Computed values

Crystal  Case  Method  Remark  Result
a polycrystalline hcp Ru interconnect line with a 0.5 nm nonconducting liner  trench twice as deep as wide, 295 K, diffuse walls, grains as long as the conductor is wide  PBEsol + a Boltzmann-Landauer line model  not checked against measurements; some of the line model's inputs missed their lab checks; the grain boundaries' resistance may not be converged  resistance per length (8 nm wide trench) 1960 Ω/μm; resistance per length (10 nm wide trench) 1020 Ω/μm; resistance per length (15 nm wide trench) 330 Ω/μm; resistance per length (20 nm wide trench) 154 Ω/μm; resistance per length (50 nm wide trench) 16.7 Ω/μm
polycrystalline face-centred cubic Au wire with a 1-nm nonconductive liner  trench twice as deep as wide, 295 K, diffuse walls, no grain boundaries  PBEsol + a Boltzmann-Landauer line model  not checked against measurements; some of the line model's inputs missed their lab checks  resistance per length (12 nm wide trench) 351 Ω/μm
polycrystalline CsCl-prototype NiAl wire with a 0.5-nm nonconductive liner  aspect ratio 2, 295 K, diffuse walls, grain length = line width  PBEsol + a Boltzmann-Landauer line model  not checked against measurements; some of the line model's inputs missed their lab checks; the grain boundaries' resistance may not be converged; the grain boundaries' resistance may depend on the cell  resistance per length (8 nm wide trench) 2190 Ω/μm; resistance per length (10 nm wide trench) 1130 Ω/μm; resistance per length (15 nm wide trench) 358 Ω/μm; resistance per length (20 nm wide trench) 164 Ω/μm; resistance per length (50 nm wide trench) 16.5 Ω/μm
polycrystalline C11b MoSi2 interconnect line with a 1 nm nonconducting liner  trench twice as deep as wide, 295 K, diffuse walls, no grain boundaries  PBEsol + a Boltzmann-Landauer line model  not checked against measurements; some of the line model's inputs missed their lab checks  resistance per length (12 nm wide trench) 2360 Ω/μm
polycrystalline C54 TiSi2 interconnect line with a 0.5 nm nonconducting liner  aspect ratio 2, 295 K, diffuse walls, grain length = line width  r²SCAN + a Boltzmann-Landauer line model  not checked against measurements; some of the line model's inputs missed their lab checks  resistance per length (8 nm wide trench) 4890 Ω/μm; resistance per length (10 nm wide trench) 2490 Ω/μm; resistance per length (15 nm wide trench) 775 Ω/μm; resistance per length (20 nm wide trench) 352 Ω/μm; resistance per length (50 nm wide trench) 34.7 Ω/μm
polycrystalline C11b WSi2 interconnect line with a 2 nm nonconducting liner  aspect ratio 2, 295 K, diffuse walls, grain length = line width  LAK + a Boltzmann-Landauer line model  not checked against measurements; some of the line model's inputs missed their lab checks; the grain boundaries' resistance may depend on the cell; the grain boundaries' resistance may not be converged; another form of a grain boundary would change it  resistance per length (10 nm wide trench) 35400 Ω/μm; resistance per length (15 nm wide trench) 7000 Ω/μm; resistance per length (20 nm wide trench) 2500 Ω/μm; resistance per length (50 nm wide trench) 133 Ω/μm
polycrystalline θ-CuAl2 interconnect line with a 1 nm nonconducting liner  trench twice as deep as wide, 295 K, diffuse walls, grain length a third of the conductor's width  PBEsol + a Boltzmann-Landauer line model  not checked against measurements; some of the line model's inputs missed their lab checks; the grain boundaries' resistance may not be converged  resistance per length (12 nm wide trench) 1540 Ω/μm
a polycrystalline L12 Al3Sc interconnect line with a 1 nm nonconducting liner  trench twice as deep as wide, 295 K, diffuse walls, grains as long as the conductor is wide  LAK + a Boltzmann-Landauer line model  not checked against measurements; some of the line model's inputs missed their lab checks; the grain boundaries' resistance may depend on the cell  resistance per length (8 nm wide trench) 5810 Ω/μm; resistance per length (10 nm wide trench) 2700 Ω/μm; resistance per length (15 nm wide trench) 738 Ω/μm; resistance per length (20 nm wide trench) 311 Ω/μm; resistance per length (50 nm wide trench) 25.4 Ω/μm; resistance per length (12 nm wide trench) 1490 Ω/μm
a polycrystalline fluorite CoSi2 interconnect line with no liner  trench twice as deep as wide, 295 K, diffuse walls, grains as long as the conductor is wide  PBEsol + a Boltzmann-Landauer line model  not checked against measurements; some of the line model's inputs missed their lab checks; the grain boundaries' resistance may not be converged; a grain boundary is taken without spin, though a magnetic state lies lower; the grain boundaries' resistance may depend on the cell  resistance per length (8 nm wide trench) 3520 Ω/μm; resistance per length (10 nm wide trench) 1890 Ω/μm; resistance per length (15 nm wide trench) 623 Ω/μm; resistance per length (20 nm wide trench) 290 Ω/μm; resistance per length (50 nm wide trench) 29.1 Ω/μm
polycrystalline MnP-prototype NiSi wire with a 1-nm nonconductive liner  trench twice as deep as wide, 295 K, diffuse walls, grain length a third of the conductor's width  PBEsol + a Boltzmann-Landauer line model  not checked against measurements; some of the line model's inputs missed their lab checks; the grain boundaries' resistance may not be converged; the grain boundaries' resistance may depend on the cell  resistance per length (12 nm wide trench) 3450 Ω/μm
polycrystalline face-centred cubic Ir wire with a 1-nm nonconductive liner  trench twice as deep as wide, 295 K, diffuse walls, grain length three times the conductor's width  PBEsol+SOC + a Boltzmann-Landauer line model  not checked against measurements; some of the line model's inputs missed their lab checks  resistance per length (12 nm wide trench) 418 Ω/μm